DFT results

With r2SCAN, we obtain for Y3AlN (Pm-3m) (-0.8% biaxial strain in the (111) plane) a ρλ figure of merit for c-axis transport of 22.19 10⁻¹⁶ Ω m², an E_strain of 1.822 meV/atom and a mean biaxial stress (tension positive) of -1.719 GPa. With PBEsol, we obtain for CaLaZn2As2 (P-3m1, No. 164) a ρλ figure of merit for c-axis transport of 17.62 10⁻¹⁶ Ω m², a polycrystalline Poisson's ratio ν (Hill average) of 0.225, a longitudinal wave velocity of the polycrystalline aggregate of 4.425 km/s, a transverse sound velocity v_t of the polycrystalline aggregate of 2.637 km/s and a Debye temperature Θ_D from the average sound velocity of 311.9 K. Calculations on CuSn2 (R-3m, No. 166) (at the lattice parameters of AuSn2) with r²SCAN+rVV10 yield a ρλ figure of merit for c-axis transport of 13.05 10⁻¹⁶ Ω m². With PBEsol, we obtain for TiNi2Cu (I-4m2, No. 119) (remark: doubtful: two programs disagree under PBEsol) a ρλ figure of merit for c-axis transport of 18.56 10⁻¹⁶ Ω m².